With rev-vdW-DF2, we obtain for Bi7SbSe12 (Pm) a mean electron mass of 0.22 m_e. With AM05, we obtain for La2Pd2Cd (#127) (remark: doubtful) a density of states within about 0.2 eV of the Fermi level of 0.744 states/eV per atom.